First-principles data

Formula, Space group, System, Functional, Remark, Result
Pd3Sb2Sn3, R-3m, -, SOGGA11, doubtful: it relaxed to a cell whose proportions differ from the given one's by over 8%, mean density of states in a window of roughly ±0.2 eV centred on E_F 0.529 states/eV per atom
SrRuO3, P63mc, at 10 GPa, DFT-PBEsol, -, mean density of states in a window of roughly ±0.2 eV centred on E_F 0.662 states/eV per atom
intermetallic UNi4In, F-43m, -, DFT (LDA), -, mean density of states in a window of roughly ±0.2 eV centred on E_F 1.539 states/eV per atom; maximum site-projected spin moment 0.000 μB
intermetallic GaSnBi, I4mm, -0.5% (100) biaxial strain, mBEEF, -, mean density of states in a window of roughly ±0.2 eV centred on E_F 0.485 states/eV per atom; average v_F 11.32 10⁵ m/s
CoGePt3Si3, Pm, "-2.4% biaxial strain in (010), no Poisson relaxation", TPSS, -, mean density of states in a window of roughly ±0.2 eV centred on E_F 0.259 states/eV per atom
intermetallic TaRhCoZn, F-43m, -, PBEsol+SOC, -, mean density of states in a window of roughly ±0.2 eV centred on E_F 0.754 states/eV per atom; maximum site-projected spin moment 0.478 μB; magnitude of the largest atomic orbital magnetic moment 0.017 μB
intermetallic Mg3Y4Ag, P4/mmm, in the unit cell of Mg3La4Ag, DFT-HSE06, -, mean density of states in a window of roughly ±0.2 eV centred on E_F 0.738 states/eV per atom
Mg3Lu4Al, P4/mmm, "+2.4% biaxial strain in the (001) plane, other dimensions held", EV93, -, mean density of states in a window of roughly ±0.2 eV centred on E_F 0.761 states/eV per atom
In7Sn2, P-31m, -, r²SCAN-L, -, mean density of states in a window of roughly ±0.2 eV centred on E_F 0.561 states/eV per atom
intermetallic HfPd5, Cmmm, in the unit cell of MoPd5, DFT-HSE06, -, mean density of states in a window of roughly ±0.2 eV centred on E_F 0.215 states/eV per atom
zinc lead titanium nitride ZnPbTi4N2, P-6m2, -, DFT-PBEsol, -, mean density of states in a window of roughly ±0.2 eV centred on E_F 0.600 states/eV per atom
intermetallic RhMgIn3, Pm-3m, -, DFT-HSE06, -, mean density of states in a window of roughly ±0.2 eV centred on E_F 0.381 states/eV per atom